Computed values

Within HSE06, interstitial O near the orthorhombic Hf₀.₅Zr₀.₅O₂(100)/amorphous SiO₂ interface (4.8 Å from interface 1 in a-SiO₂, bonded to 2 Si for q = 0 and to 2 Si for q = -2) (remark: one site in one model; a metastable level; the defect moves or rebonds away from this site; its depth differs with its charge; this method missed its lab check) is found to have a vertical level for charge -1 → -2 above the VBM of orthorhombic Hf₀.₅Zr₀.₅O₂ of 5.16 eV, a Franck-Condon relaxation energy in charge state -2 after the vertical transition from -1 of 2.08 eV, a vertical level for charge -2 → -1 above the VBM of orthorhombic Hf₀.₅Zr₀.₅O₂ of 1.42 eV, a Franck-Condon relaxation energy in charge state -1 after the vertical transition from -2 of 1.65 eV and a total mass-weighted displacement, -1/-2 of 2.9 amu^½ Å.